DFT results

Formula, Symmetry, System, Functional, Remark, Result
ZrIr₂Zn, Fm3̄m, -, HSE, -, density of states within about 0.2 eV of the Fermi level 0.058 states/eV per atom
In₂GaTe₂Se, I4mm, "(100) slab, 6.3 Å thick layer", GGA-PBEsol, -, density of states within about 0.2 eV of the Fermi level 0.304 states/eV per atom
Bi₂SbTe, R3̄m, -, rev-vdW-DF2, -, density of states within about 0.2 eV of the Fermi level 0.659 states/eV per atom; mean Fermi velocity 9.938 10⁵ m/s
TaRhNiZn, I4̄m2, "(100) slab, 5.8 Å thick layer", GGA-PBEsol, -, density of states within about 0.2 eV of the Fermi level 0.796 states/eV per atom
Sr₃MgIn, Cmcm, "(010) slab, 11.0 Å thick layer", r²SCAN+SOC, -, density of states within about 0.2 eV of the Fermi level 0.697 states/eV per atom
BaMg₂AgGa, I4mm, "(100) slab, 7.0 Å thick layer", r²SCAN, doubtful, density of states within about 0.2 eV of the Fermi level 0.656 states/eV per atom
GdPdTl, P6̄2m, "(101̄0) slab, 13.3 Å thick layer", HISS, -, density of states within about 0.2 eV of the Fermi level 0.475 states/eV per atom; spin polarisation near the Fermi level -7.28 %; largest spin moment on one atom 7.187 μB
HfAgZn, I4mm, -, LDA, -, density of states within about 0.2 eV of the Fermi level 0.807 states/eV per atom; mean Fermi velocity 4.478 10⁵ m/s
Ta₂WMo₈, C2/m, "(100) slab, 15.5 Å thick layer", r²SCAN, -, density of states within about 0.2 eV of the Fermi level 0.665 states/eV per atom
IrCoGe₂, P4/mmm, -, GGA-PBEsol, -, density of states within about 0.2 eV of the Fermi level 0.741 states/eV per atom; mean Fermi velocity 4.132 10⁵ m/s; spin polarisation near the Fermi level -15.22 %; shear modulus (Hill average) 41.52 GPa; Young's modulus (Hill average) 116.4 GPa; elastic constant C11 275.1 GPa
CoPt₂Ni₄, -, "thin (100)-oriented layer, ≈8-Å-thick layer, indices in the ordered crystal's lattice basis", HSE, -, density of states within about 0.2 eV of the Fermi level 0.298 states/eV per atom; spin polarisation near the Fermi level -15.67 %; largest spin moment on one atom 2.344 μB
RuNi₂Cu₂, R3̄m, "(101̄1) slab, 6.6 Å thick layer", HSE, -, density of states within about 0.2 eV of the Fermi level 0.601 states/eV per atom